DFT results

With PBEsol, we obtain for a neutral Cu interstitial in Ba3WO5Cl2 (P21/m) (44-atom cell, from the pure elements) (remark: doubtful: it relaxed to a cell whose proportions differ from the given one's by over 8%) a formation energy of 3.53 eV.
With HSE06, we obtain for the point defect Vac_Ta^{0} (next to 5 Si, 6 Ta and 4 V) in orthorhombic Ta5V5Si6 (Amm2) (32-atom cell, from the pure elements) (remark: doubtful: it includes the strain energy of another functional's geometry) a formation energy of 3.11 eV.
Calculations on the point defect V_Ca^{0} (site 2 of 2) in tetragonal Ca3MgO4 (P4/mmm) (32-atom cell, from the pure elements) with PBEsol yield a formation energy of 8.76 eV.
With GAM, we obtain for a neutral Sb-on-Mn antisite in Mn2Ni9Sb (P4/mmm) (48-atom cell, from the pure elements) (remark: doubtful: it includes the strain energy of another functional's geometry) a formation energy of -0.31 eV.
With r2SCAN+SOC, we obtain for the point defect V_Sb^{0} (site 1 of 4) in orthorhombic In6AlSb7 (Imm2) (28-atom cell, from the pure elements) (remark: doubtful: it includes the strain energy of another functional's geometry) a formation energy of 2.57 eV.
Calculations on the point defect C_i^{0} in trigonal YbCd2Sb2 (P-3m1) (30-atom cell, from the pure elements) with PBEsol yield a formation energy of 6.29 eV.
Calculations on the point defect P_As^{0} (site 2 of 5) in monoclinic Ga8P3As5 (Cm) (32-atom cell, from the pure elements) with OFR2 (remark: doubtful: it includes the strain energy of another functional's geometry) yield a formation energy of -0.11 eV.
With PET-OMat-S (machine-learned potential), we obtain for a neutral Ba vacancy (site 1 of 2) in Ba3Sc2HfO9 (P-3m1) (30-atom cell, from the pure elements) a formation energy of 8.49 eV.
Calculations on the point defect V_Pd^{0} (site 1 of 5) in tetragonal Mn3Pd12Sb (P4/mmm) (32-atom cell, from the pure elements) with PBEsol yield a formation energy of 1.75 eV.
With r2SCAN+rVV10, we obtain for the point defect V_Fe^{0} (site 1 of 3) in tetragonal Fe3Co (P4/nmm) (32-atom cell, Co-rich) (remark: doubtful: it includes the strain energy of another functional's geometry) a formation energy of 2.16 eV.
Calculations on the point defect V_Hf^{0} (site 2 of 2) in trigonal HfTaNbN3 (P3m1) (48-atom cell, from the pure elements) with PBEsol yield a formation energy of 1.76 eV.
With BEEF-vdW, we obtain for a neutral Ni vacancy (site 1 of 2) in FePdNi6 (P-6m2) (24-atom cell, from the pure elements) (remark: doubtful: it includes the strain energy of another functional's geometry) a formation energy of 0.91 eV.
With PET-OMat-S (machine-learned potential), we obtain for the point defect V_Si^{0} (next to 3 Si and 1 Sn) in rhombohedral Sn6GeSi3 (R3m) (30-atom cell, from the pure elements) a formation energy of 1.51 eV.
Calculations on the point defect Ca_Mg^{0} in rhombohedral Ca4Mg3 (R-3) (28-atom cell, Ca-rich) with PBEsol yield a formation energy of 0.24 eV.
Calculations on the point defect V_Li^{0} in tetragonal Li2HOCl (P4mm) (40-atom cell, from the pure elements) with r2SCAN+D4 (remark: doubtful: it includes the strain energy of another functional's geometry) yield a formation energy of 5.09 eV.
Calculations on the point defect Y_In^{0} in rhombohedral Y2InP (R-3m) (28-atom cell, from the pure elements) with LDA (remark: doubtful: it includes the strain energy of another functional's geometry) yield a formation energy of 1.53 eV.
Calculations on the point defect V_Rh^{0} (site 2 of 2) in tetragonal Rh3Pt (I4/mmm) (32-atom cell, Pt-rich) with MACE-MPA-0 (machine-learned potential) yield a formation energy of 1.42 eV.
With r2SCAN-L, we obtain for a neutral Sn-on-Ag antisite in AgSn4Sb5 (I4/mmm) (50-atom cell, from the pure elements) (remark: doubtful: it includes the strain energy of another functional's geometry) a formation energy of -0.61 eV.
Calculations on the point defect He_i^{0} in tetragonal WPt6Zn (P4/mmm) (32-atom cell, from the pure elements) with PBEsol yield a formation energy of 4.45 eV.
With PBEsol, we obtain for the point defect La_Zn^{0} in orthorhombic La3ZnO (Imma) (30-atom cell, from the pure elements) a formation energy of 0.98 eV.
With PET-OMat-S (machine-learned potential), we obtain for the point defect V_Al^{0} (site 1 of 2) in monoclinic Ga2AlP3 (Pm) (24-atom cell, from the pure elements) a formation energy of 4.71 eV.
With r2SCAN+rVV10, we obtain for the point defect V_O^{0} (next to 2 Al) in monoclinic LaAlGeO5 (C2/c) (32-atom cell, from the pure elements) a formation energy of 7.12 eV.
With rev-vdW-DF2, we obtain for a neutral Ba vacancy in BaMg6Sn2 (P4/mmm) (36-atom cell, from the pure elements) (remark: doubtful: it includes the strain energy of another functional's geometry) a formation energy of 3.17 eV.
With MACE-MPA-0 (machine-learned potential), we obtain for a neutral O vacancy (site 2 of 4) in Sr3HfNb2O9 (P4/mmm) (30-atom cell, from the pure elements) a formation energy of 6.75 eV.